Calculated properties

When Be substituting for B in CdB2GeO6 (R-3) (1 in 8) is calculated with revTPSS, the cell spin magnetic moment is 0.999 Bohr magnetons and the largest single-site spin moment (m_max) is 0.170 Bohr magnetons.
We ran hybrid DFT (HSE06) on Ag2GeSSe2 (Cmc21) and found that its atomic volume is 24.8 Å³/atom.
We ran hybrid DFT (HSE06) on double perovskite MgLa2RhO6 and found that its largest single-site spin moment (m_max) is 0.628 Bohr magnetons.
We ran DFT (LDA) on intermetallic NbPtCu4 (F-43m) (remark: doubtful: the average over energy may be far from the value at the Fermi level itself, and can even change the other way) and found that its density of states N(E) averaged over approximately E_F ± 0.4 eV is 0.495 states/eV per atom.